Compound, Space group, System, Method, Result, experimental value
beryllium zinc oxide (BeZnO2), "I-42d, No. 122", -, PBE, lattice constant a 4.306 Å; lattice constant c 8.028 Å; density 4.748 g/cm³; mean distance to the nearest neighbour 1.756 Å, -
zirconium titanium oxide (ZrTi3O8), "C2/m, No. 12", -2% biaxial strain in the (001) plane, LDA, lattice constant a 9.007 Å; lattice constant b 5.891 Å; lattice constant c 4.743 Å; density 4.787 g/cm³; mean distance to the nearest neighbour 1.931 Å; shortest distance from Zr to its first shell of neighbours 2.047 Å, -
Hg3Cu6As4S12, "R3, No. 146", +1.5% uniaxial strain along [0001], PBEsol, lattice constant a 13.57 Å; lattice constant c 9.387 Å; density 5.545 g/cm³; mean distance to the nearest neighbour 2.303 Å; shortest distance from Hg to its first shell of neighbours 2.528 Å; longest distance from Hg to its first shell of neighbours 2.561 Å, "unstrained Hg3Cu6As4S12 (aktashite, R3): a = 13.73, c = 9.329 Å, density = 5.5 g/cm³"
rutile GeO2, "P4_2/mnm, No. 136", +0.8% biaxial strain in the (001) plane, LDA, lattice constant a 4.407 Å; lattice constant c 2.849 Å; density 6.281 g/cm³; mean distance to the nearest neighbour 1.867 Å; shortest distance from Ge to its first shell of neighbours 1.867 Å; longest distance from Ge to its first shell of neighbours 1.909 Å, "unstrained GeO2 (rutile, P42/mnm): a = 4.39, c = 2.86 Å; unstrained GeO2 (α, tetragonal, P42/mnm): density = 6.239 g/cm³ (293 K)"